Simulation summary

According to PBE0, KSc(SO4)2 in R-3m has a calculated electronic band gap of 7.11 eV.
According to DFT-HSE06, RbCdHfTaO6 in P21/m has a calculated electronic band gap of 4.34 eV.
At the DFT-HSE06 level, Ag2ZrCl6 in P-31c shows a calculated electronic band gap of 3.39 eV.
At the r²SCAN+rVV10 level, Si2O3(OH)2 in P21 shows a calculated electronic band gap of 6.26 eV.